Calculated properties

HSE06 run on cubic BN, N vacancy paired with interstitial H, q = +1, S = 1/2, approximately C_3v symmetry finished: total boron spin population = 0.71 electrons, total hydrogen spin population = 0.17 electrons, total nitrogen spin population = 0.13 electrons
PBEsol on HSE06 geometries run on 4H-SiC, B replacing C paired with Si on the C site, 4H, q = 0, S = 1/2, C(k)–C(k) sites, approx. C1 symmetry finished: total boron spin population = 0.19 electrons, total carbon spin population = 0.32 electrons, total silicon spin population = 0.48 electrons